Simulation summary

Task: estimate the optB88-vdW result for Ti2Cr2AlN3 (P63mc) (-3% biaxial strain in the (0001) plane).
Answer: mean density of states in a window of roughly ±0.4 eV centred on EF 0.542 states/eV per atom

Q: What does DFT-PBE give for GeSc2Se2Te2 (I-4m2) (-2% biaxial strain in the (001) plane) (remark: doubtful: the gap is so narrow that the bands may be inverted)?
A: The me* is 0.44 m₀.